Simulation summary

[r2SCAN] CdCu2GeO4 [I-42m]: magnetic moment per atom = 0.0 μ_B/atom
[r2SCAN] Ga15N16Ru [Cm]: magnetic moment per atom = 0.0 μ_B/atom
[r2SCAN+rVV10] ordered Sn0.25Ge0.25Si0.5 [I-42d]: magnetic moment per atom = 0.0 μ_B/atom
[r2SCANh] Sr5Ge2Te2 [Cmce]: magnetic moment per atom = 0.0 μ_B/atom
[r2SCAN+U] CrFeLi2O4 [Imma]: magnetic moment per atom = 0.2 μ_B/atom
[r2SCAN] LiO4V3 [R-3m]: magnetic moment per atom = 0.0 μ_B/atom
[HSE06] Cu2InO4Sc [P-3m1]: magnetic moment per atom = 0.0 μ_B/atom
[r2SCAN] cadmium thioaluminate [Pnma]: magnetic moment per atom = 0.0 μ_B/atom
[r2SCAN] Be4N4W [R3m]: magnetic moment per atom = 0.0 μ_B/atom
[PBEsol] ordered Ge0.5Si0.5O2 [C2221]: magnetic moment per atom = 0.0 μ_B/atom
[r2SCAN] Ca3GeS4Y2 [C2/m]: magnetic moment per atom = 0.0 μ_B/atom
[r2SCAN] ZnIn(PO4)(SO4) [I-4m2]: magnetic moment per atom = 0.0 μ_B/atom
[r2SCAN] C3Ga2Zr5 [R-3m]: magnetic moment per atom = 0.0 μ_B/atom
[r2SCAN+rVV10] GeMnO4 [Pbcn]: magnetic moment per atom = 0.0 μ_B/atom
[r2SCAN] Mn4CoSb2 [I4/mcm]: magnetic moment per atom = 2.3 μ_B/atom
[r2SCAN] AlMn3 [Fm-3m]: magnetic moment per atom = 0.9 μ_B/atom
[HSE06] α-zirconium tungstate: magnetic moment per atom = 0.0 μ_B/atom
[r2SCAN+rVV10] Mg25Se27Sn [Cm]: magnetic moment per atom = 0.0 μ_B/atom
[HSE06] P5Pt3Sb [P3]: magnetic moment per atom = 0.0 μ_B/atom
[HSE06] MgNiO2 [I4/mmm]: magnetic moment per atom = 0.0 μ_B/atom
[HSE06] ordered Mg0.75Zn0.25O [I4/mmm]: magnetic moment per atom = 0.0 μ_B/atom
[r2SCAN+U] O12Rh2W3 [Pbcn]: magnetic moment per atom = 0.0 μ_B/atom
[HSE06] orthorhombic copper germanium selenide [Imm2]: magnetic moment per atom = 0.0 μ_B/atom
[r2SCAN+rVV10] CdCl4Li2 [Fd-3m]: magnetic moment per atom = 0.0 μ_B/atom